Simulation summary

Task: estimate the ωB97M-V/C-PCM//B3LYP-D4 result for the aqueous cleavage of the Si-Si bond of Si(SiH3)F2-SiH3 (a cluster model of silicon) by F⁻ (3 further explicit waters, etchant at 1 mol/L, an alternative to the lowest path found, associative path) (remark: this method missed its lab check; rough, as a constrained structure stands in for a saddle).
Answer: Gibbs energy of activation at 25 °C taken as the largest increase from the reactants or any preceding minimum 54.6 kJ/mol

Q: What does r2SCAN-D4/SMD//B3LYP-D4 give for the reaction Ge(OH)3-OGe(OH)3 + HO2⁻ (aq, Ge-O cleavage, anion O-O bond kept, GeO2 cluster model) (with 3 extra explicit water molecules and 1 M etchant, via an associative route) (remark: this method missed its lab check)?
A: The Gibbs energy of activation at 25 °C taken as the largest increase from the reactants or any preceding minimum is 38.0 kJ/mol and the log10 of the Eyring rate constant per bond (s⁻¹) at 25 °C and 1 M etchant is 6.1.

Task: estimate the r2SCAN-D4/SMD//B3LYP-D4 result for the aqueous cleavage of the Si-O bond of Si(OSiH3)(OH)2-OH (a cluster model of SiO2) by HF with H3O⁺ (3 further explicit waters, etchant at 1 mol/L, its parts already together, an alternative to the lowest path found, associative path) (remark: this method missed its lab check).
Answer: Gibbs energy of activation at 25 °C taken as the largest increase from the reactants or any preceding minimum 64.0 kJ/mol

Q: What does DLPNO-CCSD(T)/CBS//B3LYP-D4 plus ωB97M-V/SMD solvation give for F⁻ attack on SiH3–OSiH3 (molecular model of hydrogen silsesquioxane) in water with cleavage of the Si–O bond (with 3 extra explicit water molecules and 1 M etchant, via an associative route) (remark: this method missed its lab check; rough, as its top isn't a saddle)?
A: The Gibbs energy of activation at 25 °C taken as the largest increase from the reactants or any preceding minimum is 69.0 kJ/mol and the log10 of the Eyring rate constant per bond (s⁻¹) at 25 °C and 1 M etchant is 0.7.

Task: estimate the ωB97M-V/C-PCM//B3LYP-D4 result for the aqueous cleavage of the Ge-Si bond of Ge(SiH3)(OH)2-SiH3 (a cluster model of SiGe) by H3PO4 (3 further explicit waters, etchant at 1 mol/L, direct path with no adduct) (remark: this method missed its lab check; ωB97M-V's barriers for Ge and SiGe are far above those from measured etch rates).
Answer: Gibbs energy of activation at 25 °C taken as the largest increase from the reactants or any preceding minimum 167.2 kJ/mol and log10 of the Eyring rate constant per bond (s⁻¹) at 25 °C and 1 M etchant -16.5

Q: What does ωB97M-V/SMD//B3LYP-D4 give for Ge–Si oxidation by H2O2(aq) in SiGe modeled as the Ge(GeH3)(SiH3)(OH)-SiH3 cluster (1 M etchant, 3 extra explicit solvent waters, competing path to the lowest found, oxidation in multiple steps) (remark: this method missed its lab check; rough, as a constrained structure stands in for a saddle; ωB97M-V's barriers for Ge and SiGe are far above those from measured etch rates)?
A: The Gibbs energy of activation at 25 °C taken as the largest increase from the reactants or any preceding minimum is 92.5 kJ/mol.

Task: estimate the ωB97M-V/C-PCM//B3LYP-D4 result for the cleavage of the Zr–O bond by HF in water for the Zr(OH)2F-OZr(OH)3 cluster model of ZrO2 (pathway with the entering group first bound to the metal, at 1 M etchant with 3 more explicit waters) (remark: this method missed its lab check; another path, with a much lower barrier, may be taken instead; the metal has fewer neighbors than in many solids, so may react far more easily than its film; the metal may hold too few waters; ωB97M-V's barriers on metals are below measured ones; forms with a further bridge, which can be much lower, were left out).
Answer: Gibbs energy of activation at 25 °C taken as the largest increase from the reactants or any preceding minimum 17.9 kJ/mol and log10 of the Eyring rate constant per bond (s⁻¹) at 25 °C and 1 M etchant 9.7

Q: What does ωB97M-V/SMD//B3LYP-D4 give for the aqueous cleavage of the Si-H bond of Si-H at a corner of a ten-atom cage cut from silicon and capped with H, as on a (111) face (a cluster model of silicon) by water (in neat water with 3 additional explicit waters, associative route) (remark: this method missed its lab check)?
A: The Gibbs energy of activation at 25 °C taken as the largest increase from the reactants or any preceding minimum is 148.5 kJ/mol and the log10 of the pseudo-first-order Eyring rate constant per bond in s⁻¹ at 25 °C in pure water is -13.2.

Task: estimate the ωB97M-V/C-PCM//B3LYP-D4 result for F⁻ attack on a Si(CH3)2(NH2)-NHSiH3 cluster representing SiCN with Si–N bond rupture in aqueous medium (with 3 extra explicit water molecules and 1 M etchant, via an associative route) (remark: this method missed its lab check; ωB97M-V's Si-N barriers are far below those from measured etch rates).
Answer: Gibbs energy of activation at 25 °C taken as the largest increase from the reactants or any preceding minimum 98.8 kJ/mol and log10 of the Eyring rate constant per bond (s⁻¹) at 25 °C and 1 M etchant -4.5

Task: estimate the LC-ωPBE-D3(BJ)/SMD//B3LYP-D4 result for the reaction in which HO2⁻ in water oxidizes the silicon–silicon bond of the Si model cluster Si(SiH3)F2-SiH3 (stepwise oxidation mechanism, 3 additional explicit waters, etchant concentration 1 mol/L) (remark: this method missed its lab check).
Answer: Gibbs energy of activation at 25 °C taken as the largest increase from the reactants or any preceding minimum 44.4 kJ/mol and log10 of the Eyring rate constant per bond (s⁻¹) at 25 °C and 1 M etchant 5.0

Task: estimate the PBE0-D3(BJ)/SMD//B3LYP-D4 result for the reaction of the OH⁻ anion with SiH2(GeH3)–GeH3 (model compound for SiGe) that cleaves the Si–Ge linkage in water (extra explicit waters: 3, etchant: 1 M, mechanism: direct (no adduct), path: alternative to the lowest found) (remark: this method missed its lab check; ωB97M-V's barriers for Ge and SiGe are far above those from measured etch rates).
Answer: Gibbs energy of activation at 25 °C taken as the largest increase from the reactants or any preceding minimum 61.3 kJ/mol

Q: What does LC-ωPBE-D3(BJ)/SMD//B3LYP-D4 give for the Si(OH)3-H + H2O2 reaction (Si–H oxidation, aqueous) (stepwise oxidation mechanism, 3 additional explicit waters, etchant concentration 1 mol/L) (remark: this method missed its lab check)?
A: The Gibbs energy of activation at 25 °C taken as the largest increase from the reactants or any preceding minimum is 145.6 kJ/mol and the log10 of the Eyring rate constant per bond (s⁻¹) at 25 °C and 1 M etchant is -12.7.

Task: estimate the PBE0-D3(BJ)/SMD//B3LYP-D4 result for the cleavage of the Si–O bond by H2SO4 in water for the Si(OH)2F-OSi(OH)3 cluster model of SiO2 (3 extra explicit H2O, [preassociated etchant] = 1 M, associative mechanism) (remark: this method missed its lab check).
Answer: Gibbs energy of activation at 25 °C taken as the largest increase from the reactants or any preceding minimum 71.5 kJ/mol and log10(k_Eyring/s⁻¹) per bond at 25 °C with 1 mol/L pre-associated etchant 0.3

Q: What does LC-ωPBE-D3(BJ)/SMD//B3LYP-D4 give for Si-Ge bond oxidation in SiGe (modeled as a Si(SiH3)2(OH)-GeH3 cluster) by peracetic acid (PAA) in aqueous solution (stepwise oxidation mechanism, 3 additional explicit waters, etchant concentration 1 mol/L) (remark: this method missed its lab check; ωB97M-V's barriers for Ge and SiGe are far above those from measured etch rates)?
A: The Gibbs energy of activation at 25 °C taken as the largest increase from the reactants or any preceding minimum is 105.4 kJ/mol and the log10 of the Eyring rate constant per bond (s⁻¹) at 25 °C and 1 M etchant is -5.7.

Q: What does ωB97M-V/SMD//B3LYP-D4 give for the aqueous cleavage of the Si-N bond of SiF3-NHSiH3 (a cluster model of silicon nitride) by acetic acid (3 added explicit waters, c(etchant) = 1 mol/L, associative path instead of the lowest path located) (remark: this method missed its lab check; rough, as a constrained structure stands in for a saddle; ωB97M-V's Si-N barriers are far below those from measured etch rates)?
A: The Gibbs energy of activation at 25 °C taken as the largest increase from the reactants or any preceding minimum is 48.0 kJ/mol.

Q: What does PBE0-D3(BJ)/SMD//B3LYP-D4 give for the aqueous cleavage of the P-O bond of PO(OH)2-OPO(OH)2 (a cluster model of phosphosilicate glass) by water (helped by H3PO4) (reactants plus 3 explicit H2O, etchant conc. 1 M, direct non-adduct route) (remark: this method missed its lab check)?
A: The Gibbs energy of activation at 25 °C taken as the largest increase from the reactants or any preceding minimum is 124.4 kJ/mol and the log10 of the Eyring rate constant per bond (s⁻¹) at 25 °C and 1 M etchant is -9.0.